Computed values

Task: estimate the r2SCAN meta-GGA result for Hf3Pd2Ga4 [C2/m].
Answer: occupation n_4p per Ga atom 2.3 and normalized first moment of the occupied Ga 4p projected density of states about E_F -3.40 eV